[HSE] orthorhombic Al1 As6 In6 P1 in Imm2, no. 44, neutral P interstitial (Pᵢ), 28-atom host supercell (remark: doubtful): total spin magnetic moment of the cell = 0.000 μB, largest single-site spin moment (m_max) = 0.000 μB
[vdW-DF3-opt1] Ag8Si in C2/m (remark: doubtful): N(E) within ~0.4 eV of EF = 0.269 states/eV per atom
[r²SCAN] Cd5S4Te in I-4m2, Sb substituting for Te, 1 in 5: length of lattice vector a = 4.234 Å, c = 30.28 Å, average distance from the impurity site to the 4 nearest atoms = 2.746 Å, volume change per atom = -0.065 %
[MS0] tetragonal In1 La1 Mg1 Zn2 in I-4m2, no. 119, (100)-oriented surface, 4.4 Å slab (remark: doubtful: it includes the strain energy of another functional's geometry): specific surface energy = 1.06 J/m^2
[HSE] ZrTiPdIn in P4mm, (110) surface, 8.5 Å film: computed band-gap energy = 0.00 eV
[r²SCAN] tetragonal Ge4 In1 Sr2 Zn3 in P-4m2, no. 115, Si replacing Ge (Si_Ge) (site 3 of 3), x_Si = 12.5% (remark: doubtful: the k-mesh, or the interpolation on it, may be too coarse): N(E) within ~0.4 eV of EF = 0.155 states/eV per atom
[r2SCAN+D3(BJ)-ATM] ZrSnS3Se in Pmn21, sheet, 5 layers: cleavage energy Ecl = 0.25 J/m^2
[vdW-DF2] tetragonal Br5 K2 Ni1 in I4mm, no. 107: largest single-site spin moment (m_max) = 0.641 μB
[vdW-DF-cx] P1 Pt1 Ru1, (110)-oriented slab, ~8 Å thick, outermost Pt replaced by Ir: vacuum work function = 5.05 eV
[MACE-MPA-0 (machine-learned potential)] tetragonal Cu5 Sc1 Y4 in P4/mmm, no. 123, (110)-oriented surface, 7.2 Å slab: specific surface energy = 0.99 J/m^2
[mBEEF] monoclinic C3 Cr2 Ti2 in C2/m, no. 12, (001)-oriented surface, 14.4 Å slab: spin polarization near the Fermi level = 29.17 %, largest single-site spin moment (m_max) = 2.542 μB
[HISS] TaO in Pm-3m, (110) surface, 9.9 Å film (remark: doubtful: it includes the strain energy of another functional's geometry): specific surface energy = 3.11 J/m^2
[HISS] monoclinic Al4 Ir1 Pt2 in C2/m, no. 12: N(E) within ~0.4 eV of EF = 0.112 states/eV per atom
[HSE] monoclinic Bi1 S6 Sb3 in P2₁/m, no. 11, As replacing Sb (As_Sb) (site 1 of 3), x_As = 8.33%: length of lattice vector a = 11.68 Å, b = 3.853 Å, c = 12.05 Å, average distance from the impurity site to the 3 nearest atoms = 2.312 Å, volume change per atom = 1.377 %
[HSE03] hexagonal Cu5 Mg1 in P6/mmm, no. 191: N(E) within ~0.4 eV of EF = 0.280 states/eV per atom
[r²SCAN] Y2SiSe in R-3m, (10-10) surface, 4.7 Å film: vacuum work function = 3.49 eV
[GGA-PBEsol] monoclinic Co1 Cr2 Se4 in C2/m, no. 12, (110)-oriented surface, 10.2 Å slab (remark: doubtful): vacuum work function = 4.96 eV
[r2SCAN+rVV10] ZnHfN2 in I-42d, neutral Zn-on-Hf antisite, 32-atom cell: total spin magnetic moment of the cell = 2 μB, largest single-site spin moment (m_max) = 0.288 μB
[GGA-PBEsol] rhombohedral Ac1 Na1 Te2 in R-3m, no. 166, neutral interstitial Li atom (Liᵢ), 28-atom host supercell (remark: doubtful): total spin magnetic moment of the cell = 0.189 μB, largest single-site spin moment (m_max) = 0.012 μB
[HSE] trigonal As2 Cs3 Na2 Rb1 in P3m1, no. 156, (11-20)-oriented surface, 10.8 Å slab: computed band-gap energy = 0.56 eV
[HSE] BaGa4 in I4/mmm, (100) surface, 6.8 Å film (remark: doubtful: it includes the strain energy of another functional's geometry): specific surface energy = 0.75 J/m^2
[r²SCAN] tetragonal Mg3 Pt12 Sc1 in P4/mmm, no. 123, neutral Sc antisite on the Mg site (Sc_Mg) (site 2 of 2), 32-atom host supercell: N(E) within ~0.4 eV of EF = 0.708 states/eV per atom
[r²SCAN] monoclinic C2 Cr3 Nb2 in C2/m, no. 12: density = 7.909 g/cm3, mean nearest-neighbour (NN) spacing = 2.167 Å, length of lattice vector a = 8.686 Å, b = 3.000 Å, c = 6.494 Å, angle between the a and c axes of the conventional cell = 114.8 deg
[optPBE-vdW] Sn4Ge3Si3 in Cm: N(E) within ~0.4 eV of EF = 0.165 states/eV per atom
[GGA-PBEsol] tetragonal Ag1 K1 Se1 in P4/nmm, no. 129, (100)-oriented surface, 4.4 Å slab: specific surface energy = 0.35 J/m^2
[HSE12s] CdBr2, sheet: EA = 3.60 eV
[MS-B86bl] In4 Ir1 Rh2, (10-11)-oriented slab, slab thickness of about 8 Å, indexed in the ordered cell, In atoms nearest the surface replaced with Al: computed band-gap energy = 0.00 eV
[MACE-MPA-0 (machine-learned potential)] hexagonal Nb2 S8 Ta1 W1 in P-6m2, no. 187, P replacing S (P_S) (site 3 of 4), substitution level 1/32 (remark: doubtful: it includes the strain energy of another functional's geometry): substitution energy = 2.16 eV
[OFR2] tetragonal Hf2 Sn1 in I4/mcm, no. 140, Ge replacing Sn (Ge_Sn), substitution level 1/8: N(E) within ~0.4 eV of EF = 0.435 states/eV per atom
[HSE] SrCaGa4 in F-43m, Na substituting for Sr, 12.5% Na (remark: doubtful: the k-mesh, or the interpolation on it, may be too coarse): N(E) within ~0.4 eV of EF = 0.464 states/eV per atom
[GGA-PBEsol] La2PdGa in P4/mmm: ⟨vF⟩ = 3.694 10⁵ m/s, shear modulus (VRH average) = 18.63 GPa, Hill Young's modulus EH = 51.17 GPa, elastic modulus C11 = 93.49 GPa, elastic modulus C12 = 48.88 GPa, elastic modulus C13 = 60.52 GPa
[PET-MAD-S 1.6 (machine-learned potential)] rhombohedral S9 Ta1 Te1 W4 in R3m, no. 160, neutral W vacancy (V_W) (site 1 of 4), 45-atom supercell, referenced to the pure elements (remark: doubtful: it includes the strain energy of another functional's geometry): defect formation enthalpy ΔHf = 5.65 eV